Simulation summary

1. non-crystalline SiO2 carrying 4.1 Si-CH3 terminations per nm² of surface, O atom (in OH; bonded to H, and to Si of the surface; donating an H bond to O) of reacted H2O2 (split into OH (on Si) and CH4O (with CH3 from the slab, with no bond to the surface)), surface concentration Γ = 0.69 nm⁻²: r²SCAN ΔSCF on r²SCAN+rVV10 geometries (remark: its lab check passed, but had no case like this; one small patch, and a learned potential made the glass; other products may be lower) O 1s binding energy (referenced to the vacuum level of the adsorbate-free surface, calibrated to one measured line) 536.98 eV, O 1s binding energy shift relative to the substrate peak -0.36 eV, O 1s CLS in the initial-state approximation, relative to the substrate peak -0.89 eV, screening component of the substrate-referenced oxygen 1s binding-energy shift 0.53 eV